Crystal; Space group; Theory; Result
Sr2ScHfAs4; P2/m; r²SCAN+rVV10; "minimum Hf–As interatomic distance 2.73 angstrom; minimum Sc–As interatomic distance 2.77 angstrom; minimum Sr–As interatomic distance 3.07 angstrom"
C15H21BrO2; P21, monoclinic; HSE06; "calculated Eg^dir 5.05 eV; calculated band gap including spin-orbit coupling 5.01 eV"
K4ScPu3Te8; R-3m; r²SCAN+rVV10; net spin moment 0.94 Bohr magnetons per atom
BaLaRh2In4; Amm2, orthorhombic; r²SCAN; "absolute value of the nuclear quadrupole coupling constant of lanthanum 31.6 MHz; highest-frequency La NQR line 6.67 MHz"